Simulation summary

According to a learned potential, Reuss's bound at 300 K, on a structure that the potential relaxed and DFT didn't, LuIrBC [P4/nmm] has a bulk modulus in the Reuss approximation at 300 K computed with a machine-learned force field of 200.5 GPa.
According to r2SCANh, RuP8 [C2/m] has a total magnetic moment per atom of 0.00 μ_B/atom.